Q: What does PBEsol give for Cu2HgZrSe2Te2 [No. 42] ((100) in-plane biaxial strain of +2%)?
A: The E_strained − E_unstrained is 5.314 meV per atom and the mean in-plane stress σ_∥ (positive = tensile) is 1.619 GPa.

Task: estimate the r²SCAN+D3(BJ)-ATM result for K2NiF4-type Sr2TiO4 (strained +1.2% in shear between [110] and [001]).
Answer: E_strained − E_unstrained 0.443 meV per atom and τ 0.878 GPa

Q: What does PET-OMAD-S (machine-learned potential) give for BaZnO2 [No. 63] ((010) in-plane biaxial strain of +2%)?
A: The E_strained − E_unstrained is 5.471 meV per atom and the mean in-plane stress σ_∥ (positive = tensile) is 2.855 GPa.

Task: estimate the Tersoff (force field) result for Si3Ge7 [No. 160] ((0001) plane strained biaxially by +2%, remaining dimensions unchanged).
Answer: E_strained − E_unstrained 10.90 meV per atom and mean in-plane stress σ_∥ (positive = tensile) 3.835 GPa